With r²SCAN, we obtain for F on C's site next to Ga on Si's site in 4H-SiC [P63mc] (4H polytype, charge +2, C1 symmetry, atom: the defect's F, with 2 Si as neighbours) a bond angle Si-F-Si of 120 degrees. With r²SCAN, we obtain for the platinum–fluorine complex (Pt$_\text{Si}$–F$_\text{i}$) in Si (elemental silicon) (charge 0, C1 but nearly Cs symmetry, atom: the defect's F, with 2 Si as neighbours) a bond angle Si-F-Si of 175 degrees.